Calculated properties

LiZrRhSn in F-43m
functional: optB88-vdW
orientationally averaged effective hole mass (harmonic average): 0.964 m_e

rhombohedral Rh$_{4}$P$_{4}$Se$_{3}$S in R3
functional: mBJ
orientationally averaged effective hole mass (harmonic average): 0.409 m_e
median photon energy of the optical transitions: 3.645 eV

monoclinic AsP$_{5}$ in Cm
functional: r2SCAN-L
orientationally averaged effective hole mass (harmonic average): 0.436 m_e

hexagonal CsRbMn$_{2}$Br$_{6}$ in P$\bar{6}$m2
functional: r2SCAN
remark: not the ground state; doubtful
orientationally averaged effective hole mass (harmonic average): 1.174 m_e

tetragonal NaS in I4/mmm
functional: BLYP
remark: doubtful
orientationally averaged effective hole mass (harmonic average): 1.060 m_e

Mg3La3Cu3As2P4 in Cm
functional: AM05
orientationally averaged effective hole mass (harmonic average): 0.360 m_e

half-Heusler HfPtPb in F$\bar{4}$3m
functional: r2SCAN+SOC
orientationally averaged effective hole mass (harmonic average): 0.242 m_e

monoclinic WSSe in Pm, 2D sheet, 4 layers
functional: r2SCAN+D3(BJ)
orientationally averaged effective hole mass (harmonic average): 0.826 m_e

monoclinic CaSb$_{2}$F$_{12}$ in C2, 2D sheet, 2 layers
functional: r2SCAN+D4
remark: doubtful
orientationally averaged effective hole mass (harmonic average): 5.519 m_e

tetragonal Cd$_{2}$Hg$_{2}$ZnS$_{5}$ in I$\bar{4}$m2
functional: r2SCAN
orientationally averaged effective hole mass (harmonic average): 0.253 m_e

monoclinic Sr$_{6}$Te$_{3}$S$_{2}$Se in C2
functional: BEEF-vdW
orientationally averaged effective hole mass (harmonic average): 0.470 m_e

monoclinic LaYCrN$_{4}$ in P2$_{1}$/m
functional: r2SCAN
orientationally averaged effective hole mass (harmonic average): 1.596 m_e

tetragonal ordered Mg$_{0.5}$Cd$_{0.5}$Se in I$\bar{4}$2d
functional: HSE06
orientationally averaged effective hole mass (harmonic average): 0.415 m_e
G$_{Hill}$: 16.91 GPa
aggregate Young's modulus Y (VRH): 45.52 GPa
second-order elastic constant C$_{11}$: 62.19 GPa
second-order elastic constant C$_{12}$: 42.78 GPa
second-order elastic constant C$_{13}$: 42.88 GPa

Cs2SCl4Br2 in I4/mmm
functional: TASK
orientationally averaged effective hole mass (harmonic average): 2.236 m_e

orthorhombic ordered CdS$_{0.4}$Te$_{0.6}$ in Imm2
functional: GAM
orientationally averaged effective hole mass (harmonic average): 0.440 m_e

Li2AgI3 in Cmc21
functional: optB88-vdW
orientationally averaged effective hole mass (harmonic average): 0.992 m_e
G$_{Hill}$: 3.58 GPa
aggregate Young's modulus Y (VRH): 10.09 GPa
Γ-point frequency of the computational cell's topmost phonon branch: 318.9 cm-1
energy relative to the composition-weighted average of AgI and LiI in their P63mc forms: 0.622 meV/atom
Hill-averaged Poisson ratio: 0.408